Calculated properties

* otherwise passivated Si(001)-(2×1):H surface, reaction Si3H8(g) → Si3H7* + H* (dissociative adsorption) at the two atoms of one dimer (bare Si and bare Si), 2.36 nm² supercell: r2SCAN+rVV10 Si-Si distance at the transition state (a bond that the reaction forms) 2.88 Å, saddle-point distance R(H···Si) of the bond formed in the reaction 1.61 angstrom, TS bond length of the scissile Si-H bond 1.72 angstrom